DFT results

LDA gives Au1 In4 Sb5 (#8) (on the lattice of In4GaSb5) a N(E) within ~0.2 eV of EF of 0.373 states/eV per atom.
LDA (VWN) gives TiMoTe4 (P-6m2) a N(E) within ~0.2 eV of EF of 0.367 states/eV per atom.